First-principles data

crystal & symmetry & theory & energy relative to the composition-weighted average of PtS and PtSe in their P42/m forms [meV atom⁻¹] \\
\hline
ordered PtSe$_{0.125}$S$_{0.875}$ & P1 & r2SCAN & 6.358 \\
Pt2SeS & P42 & PET-OMat-S (machine-learned potential) & 29.54 \\